DFT results

1. Ca8Bi5S (I-4), In substituting for Bi (site 1 of 2), 1 in 10: LAK (remark: doubtful: it includes the strain energy of another functional's geometry) substitutional energy 1.2 eV
2. LaCoPO (P4/nmm), (100) surface, 5.8 Å film: PBEsol average nearest-neighbor distance ⟨d_NN⟩ 2.182 Å, geometric slab thickness excluding atomic radii 4.070 Å, minimum interatomic distance 2.079 Å
3. AlSiO3 (P-31m, No. 162), (10-10) facet, film thickness 16.4 Å: HSE06 average nearest-neighbor distance ⟨d_NN⟩ 1.699 Å, geometric slab thickness excluding atomic radii 14.98 Å, minimum interatomic distance 1.643 Å
4. CuAl2AsSe2 (I-4m2, No. 119), (100) facet, film thickness 3.9 Å: vdW-DF2 EA 4.2 eV
5. BeHg3Te4 (I-42m, No. 121), Au(Hg) (site 2 of 2), substituted fraction x = 1/12: PET-OMat-S (machine-learned potential) substitutional energy 0.3 eV
6. ZnHg2BiI3 (Pm, No. 6): HSE06 (remark: doubtful: it includes the strain energy of another functional's geometry) mixing energy relative to Hg3BiI3 and Zn3BiI3 in the Pm structure 2.986 meV atom⁻¹
7. TiNiAl2 (P4/mmm), (110) surface, 10.0 Å film: LDA WF 4.6 eV
8. CaMgGe (Pnma, No. 62), (100) facet, film thickness 7.4 Å: PBEsol surface energy γ 0.9 J/m2
9. Sr4Mg4GaSiSn2 (Pm, No. 6): HSE06 V/N 29 Å³ per atom
10. InCrO2 (R-3m, No. 166), Mg(Cr), substituted fraction x = 1/7: r2SCAN length of lattice vector a 3.002 Å, lattice constant c 19.41 Å, average distance from the dopant site to its 6 nearest neighbors 2.070 Å, volume change per atom -0.319 %
11. V3Mo2Ru (P4/mmm, No. 123), (110) facet, film thickness 4.3 Å: r2SCAN (remark: doubtful) DOS near E_F (about ±0.2 eV) 1.223 states/eV per atom
12. KMg2Cd2As3 (R-3m, No. 166), neutral V(As) (4-fold site), calculated in a cell of 32 atoms: r2SCAN mean outward relaxation of the nearest neighbours around the defect -0.151 Å, maximum change in position of a host atom 0.238 Å
13. Co5Se8 (F-43m): SevenNet-l3i5 (machine-learned potential) (remark: without LO-TO splitting) maximum zone-center phonon frequency (no LO-TO splitting) 252 cm⁻¹
14. MgZnHf4O10 (Amm2, No. 38): PBEsol V/N 13 Å³ per atom
15. Hf6CN2 (P-31m, No. 162), (11-20) facet, film thickness 5.6 Å: HISS (remark: doubtful: it includes the strain energy of another functional's geometry) surface energy γ 2.8 J/m2
16. RbSnCl2I (P-1), (110) surface, 18.4 Å film: r2SCAN average nearest-neighbor distance ⟨d_NN⟩ 2.754 Å, geometric slab thickness excluding atomic radii 17.55 Å, minimum interatomic distance 2.467 Å
17. TiMo2Ga2 (P4/mbm, No. 127), (100) facet, film thickness 13.3 Å: r²SCAN+SOC WF 4.3 eV
18. Co2PtNi3 (Amm2, No. 38), (010) facet, film thickness 5.1 Å: optPBE-vdW DOS near E_F (about ±0.2 eV) 1.512 states/eV per atom, spin polarization P close to the Fermi level -78.64 %, maximum local spin moment 1.955 μ_B
19. Ca8BiSbTe4Br2 (C222, No. 21): BLYP+D3(BJ) (remark: doubtful: it includes the strain energy of another functional's geometry) mixing energy relative to Ca4BiTe2Br and Ca4SbTe2Br in the Cccm structure -0.005 meV atom⁻¹
20. rhombohedral diarsenic tritelluride, Rh(As), substituted fraction x = 1/14: HSE06+D3(BJ) calculated largest eigenvalue gap in the neighborhood of the Fermi level 0.259 eV, calculated gap between the highest occupied and lowest unoccupied levels 0.259 eV [experiment: undoped As2Te3 (C2/m): band gap = 1.0 eV (298 K)]
21. MgLaAu2Zn2 (C2/m, No. 12): SevenNet-l3i5 (machine-learned potential) Hill-averaged shear modulus G_H 15.19 GPa, E_VRH 42.67 GPa, elastic constant C11 121.1 GPa, elastic constant C12 88.89 GPa, elastic constant C13 50.21 GPa, elastic constant C33 84.65 GPa
22. Pt9Cu2Ga (P4/mmm, No. 123): optPBE-vdW DOS near E_F (about ±0.4 eV) 0.817 states/eV per atom
23. Al2NP (Pmc21), (110) surface, 9.0 Å film: r²SCAN+D3(BJ)-ATM surface energy γ 1.1 J/m2
24. MgHfBi (I4/mmm, No. 139), Cd(Mg), 25% Cd doping: AM05 DOS near E_F (about ±0.4 eV) 0.462 states/eV per atom